[r²SCAN] LaMnO(AsO4) (space group P-1): K_0 = 63 GPa
[r²SCAN] TaSb (space group P213): formation energy per atom = 0.02 eV/atom